Formula & Space group & Functional & C$_{13}$ [GPa] & C$_{33}$ [GPa] & C$_{44}$ [GPa] \\
\hline
TiZrPb$_{2}$O$_{6}$ & P4/mmm & DFT (PBEsol) & 106.0 & 317.1 & 78.06 \\
ordered In$_{0.5}$Ga$_{0.5}$S & R3m & PBEsol+D3(BJ) & 18.62 & 55.93 & 18.88 \\